[r²SCAN+rVV10] InGe2P (Cm, monoclinic): lowest optical phonon frequency ω_opt(Γ) = 57 cm-1, highest zone-centre vibrational frequency including the LO shift = 378 cm-1, inverse effective dielectric constant (1/ε∞ − 1/ε_0) = 0.0088
[DFT (r2SCAN)] MgTi4GeN4 (10-18) (P63/mmc, hexagonal): surface formation energy = 2.15 J/m²